First-principles data

When CsTlBa2Br6 in #146 is calculated with HSE06, the calculated band gap is 5.32 eV.
We ran HISS+SOC on ordered Ba0.5Ca0.5SnTe2 in #10 and found that its calculated band gap is 1.49 eV.